| formula | symmetry | system | functional | remark | HSE06 migration energy for three-dimensional vacancy-mediated O diffusion [eV] |
|---|---|---|---|---|---|
| Mg$_{3}$NiO$_{4}$ | Pm-3m | ion: O, by: vacancy, directions: 3 | a search for hops corrected in HSE06 (with a learned potential, which alone relaxed some or all structures) | here with no correction for the supercell's size | 2.31 |
| ζ-diniobium pentoxide | - | - | a search for hops corrected in HSE06 (with a learned potential, which alone relaxed some or all structures) | - | 1.49 |
| Al$_{2}$SeO$_{6}$ | P4$_{2}$/mnm | ion: O, by: vacancy, directions: 3 | HSE06 (on a learned potential's structures, which DFT didn't relax again where its forces were small, with any size correction from that potential's own relaxations, and in HSE06's lattice) | here with no correction for the supercell's size | 2.96 |
| strontium cerium oxide | Pnma | - | a search for hops corrected in HSE06 (with a learned potential, which alone relaxed some or all structures) | - | 0.37 |
| Cu$_{2}$Ge$_{3}$O$_{8}$ | C2/m | - | a search for hops corrected in HSE06 (with a learned potential, which alone relaxed some or all structures) | here with no correction for the supercell's size | 1.72 |
| Y2MnSbO7 | Imma | ion: O, by: vacancy, directions: 3 | a search for hops corrected in HSE06 (with a learned potential, which alone relaxed some or all structures) | here with no correction for the supercell's size | 1.57 |
| AlVO$_{3}$ | R-3 | - | a search for hops corrected in HSE06 (with a learned potential, which alone relaxed some or all structures) | - | 1.37 |
| HgMnTeO$_{6}$ | P312 | - | HSE06 (on a learned potential's structures, which DFT didn't relax again where its forces were small, with any size correction from that potential's own relaxations, and in HSE06's lattice) | here with no correction for the supercell's size | 2.93 |
| Mn$_{2}$V$_{3}$O$_{8}$ | C2/m | - | a search for hops corrected in HSE06 (with a learned potential, which alone relaxed some or all structures) | here with no correction for the supercell's size | 1.79 |
| AgTaWO$_{6}$ | R3 | ion: O, by: vacancy, directions: 3 | a search for hops corrected in HSE06 (with a learned potential, which alone relaxed some or all structures) | here with no correction for the supercell's size | 0.51 |
| Sc$_{2}$In$_{4}$O$_{9}$ | P-3c1 | - | a search for hops corrected in HSE06 (with a learned potential, which alone relaxed some or all structures) | here with no correction for the supercell's size | 0.95 |
| wolframite-type scandium orthotantalate | - | - | a search for hops corrected in HSE06 (with a learned potential, which alone relaxed some or all structures) | - | 1.96 |
| Gd2Ti2O7 | Fd-3m | - | HSE06 (on a learned potential's structures, which DFT didn't relax again where its forces were small, with any size correction from that potential's own relaxations, and in HSE06's lattice) | here with no correction for the supercell's size | 0.43 |
| ferroelectric lithium metatantalate | - | - | a search for hops corrected in HSE06 (with a learned potential, which alone relaxed some or all structures) | - | 0.94 |
| ilmenite-type ZnMnO$_{3}$ | - | ion: O, by: vacancy, directions: 3 | a search for hops corrected in HSE06 (with a learned potential, which alone relaxed some or all structures) | - | 2.26 |
| Sr2NdTaO6 | P21/c | - | a search for hops corrected in HSE06 (with a learned potential, which alone relaxed some or all structures) | - | 1.08 |
| 2H-BaMnO3 | P63/mmc | ion: O, by: vacancy, directions: 3 | HSE06 (on a learned potential's structures, which DFT didn't relax again where its forces were small, with any size correction from that potential's own relaxations, and in HSE06's lattice) | - | 2.63 |
| alumotantite (aluminum orthotantalate) | - | ion: O, by: vacancy, directions: 3 | a search for hops corrected in HSE06 (with a learned potential, which alone relaxed some or all structures) | here with no correction for the supercell's size | 1.97 |
| MnTaO4 | I41md | ion: O, by: vacancy, directions: 3 | HSE06 (on a learned potential's structures, which DFT didn't relax again where its forces were small, with any size correction from that potential's own relaxations, and in HSE06's lattice) | here with no correction for the supercell's size | 1.03 |
| LuZnFeO$_{4}$ | P2$_{1}$/m | ion: O, by: vacancy, directions: 3 | HSE06 (on a learned potential's structures, which DFT didn't relax again where its forces were small, with any size correction from that potential's own relaxations, and in HSE06's lattice) | here with no correction for the supercell's size | 1.55 |
| wurtzite ZnO | P63mc | - | a search for hops corrected in HSE06 (with a learned potential, which alone relaxed some or all structures) | here with no correction for the supercell's size | 1.56 |
| orthorhombic lutetium chromite | - | - | HSE06 (on a learned potential's structures, which DFT didn't relax again where its forces were small, with any size correction from that potential's own relaxations, and in HSE06's lattice) | here with no correction for the supercell's size | 1.17 |